Calculated properties

Crystal, Space group, Theory, ΔHf [eV atom⁻¹]
In2Ga3P4As, Cm, GGA-PBEsol, -0.3
ZrCo5, F-43m, PET-OMat-S (machine-learned potential), -0.1